Simulation summary

- a free-standing (100) film of 6 cation layers cut from polar orthorhombic (Pca21) HfO2, polar axis c, with 1 H2O taken up on each face per 25 Å² cell: LDA on r2SCAN+rVV10 geometries (remark: not checked against measurements) excess energy over the bulk monoclinic (P21/c) polymorph and free H$_2$O molecules at 0 K 130.5 meV per cation, parent-crystal ΔE vs. bulk monoclinic (P21/c) 48.6 meV per cation
- monolayer 1T-ZrSe$_2$ (free-standing) containing OH_Se: dielectric-dependent range-separated hybrid r2SCAN (remark: depends on the cell's size; one charge is never the lowest in HSE06 (negative U); such values missed their lab check) transition level ε(-/0) measured from the VBM 1.06 eV, transition level ε(-/0) measured down from the CBM 0.76 eV, ε(0/-1) vs. vacuum -5.43 eV